Calculated properties

Q: What does r²SCAN give for tetragonal Ti2GaAl in P4/mmm (slab: large) (remark: −2.26 eV on another face)?
A: The OH adsorption energy using the regularized-restored SCAN (r²SCAN) functional is -1.39 eV.

Task: estimate the r²SCAN result for tetragonal Ti4N5 in I4/m (slab: large) (remark: −0.74 eV on another face).
Answer: OH adsorption energy using the regularized-restored SCAN (r²SCAN) functional -0.52 eV

Task: estimate the r²SCAN result for a (001)-oriented monoclinic PdRuSbTe3 surface in P21 (slab: large).
Answer: OH adsorption energy using the regularized-restored SCAN (r²SCAN) functional 0.62 eV, OOH adsorption energy using the regularized-restored SCAN (r²SCAN) functional 3.69 eV and r2SCAN adsorption energy difference (OH minus OOH) -3.07 eV

Q: What does r²SCAN give for the (110) surface of Ag7Se2S2 in Cm?
A: The OH adsorption energy using the regularized-restored SCAN (r²SCAN) functional is 0.88 eV, the OOH adsorption energy using the regularized-restored SCAN (r²SCAN) functional is 4.23 eV and the r2SCAN adsorption energy difference (OH minus OOH) is -3.34 eV.

Q: What does r²SCAN give for the (001) surface of LiNi4Co4Ga3O16 in P-4m2 (slab: large)?
A: The OH adsorption energy using the regularized-restored SCAN (r²SCAN) functional is 0.54 eV, the OOH adsorption energy using the regularized-restored SCAN (r²SCAN) functional is 3.26 eV and the r2SCAN adsorption energy difference (OH minus OOH) is -2.72 eV.

Q: What does r²SCAN give for the (001) surface of NiFe2AsTe2 in Pm?
A: The OH adsorption energy using the regularized-restored SCAN (r²SCAN) functional is 0.67 eV.

Task: estimate the r²SCAN result for trigonal Ni3Ga2Al in P-3m1 (slab: large).
Answer: OH adsorption energy using the regularized-restored SCAN (r²SCAN) functional -0.62 eV

Q: What does r²SCAN give for a (311)-oriented orthorhombic Cs2Ni3PdTe4 surface in C222 (slab: large)?
A: The OH adsorption energy using the regularized-restored SCAN (r²SCAN) functional is 0.64 eV, the OOH adsorption energy using the regularized-restored SCAN (r²SCAN) functional is 3.68 eV and the r2SCAN adsorption energy difference (OH minus OOH) is -3.04 eV.

Task: estimate the r²SCAN result for a (100)-oriented monoclinic SrSi8As3 surface in C2/m.
Answer: OH adsorption energy using the regularized-restored SCAN (r²SCAN) functional -2.79 eV

Q: What does r²SCAN give for a (010)-oriented orthorhombic Ni8PdPt3Ir4O32 surface in Pmm2 (slab: large)?
A: The OH adsorption energy using the regularized-restored SCAN (r²SCAN) functional is 1.27 eV, the OOH adsorption energy using the regularized-restored SCAN (r²SCAN) functional is 4.27 eV and the r2SCAN adsorption energy difference (OH minus OOH) is -3 eV.

Task: estimate the r²SCAN result for a (001)-oriented orthorhombic Sc2Zr17Cu6Ga3Si25S4 surface in Amm2 (slab: large).
Answer: OH adsorption energy using the regularized-restored SCAN (r²SCAN) functional -1.49 eV, H2O adsorption energy using the regularized-restored SCAN (r²SCAN) functional -0.72 eV and r2SCAN adsorption energy difference (OH minus H2O) -0.77 eV

Task: estimate the r²SCAN result for a (103)-oriented tetragonal RbPd2Te2 surface in I4/mmm (slab: large).
Answer: OH adsorption energy using the regularized-restored SCAN (r²SCAN) functional 0.40 eV, OOH adsorption energy using the regularized-restored SCAN (r²SCAN) functional 3.66 eV and r2SCAN adsorption energy difference (OH minus OOH) -3.27 eV